Simulation summary

At the r2SCAN on HSE06 geometries level, the (C<sub>O</sub>–La<sub>Hf</sub>) defect complex in baddeleyite-type hafnia (charge +2, spin 1/2, on the O site with 3 Hf at a mean 2.08 Å, about C1 symmetry, nucleus: Hf with 7 O at 2.02 to 2.27 Å, 3.21 Å from the atom with the most spin) (remark: the isotropic part lacks core polarization) shows an isotropic hyperfine coupling constant of ¹⁷⁷Hf of 30.8 MHz and a dipolar ¹⁷⁷Hf hyperfine coupling constant T (A∥ = a<sub>iso</sub> + 2T) of 1.89 MHz.